Simulation summary

| crystal | symmetry | case | method | volume [Å^3/atom] |
|---|---|---|---|---|
| Th3Bi | P4/nmm, #129 | spin-restricted | r²SCAN | 33 |
| Cs2Ni5Mn2Al2O14 | P-1, #2 | - | r2SCAN+U+rVV10 | 13 |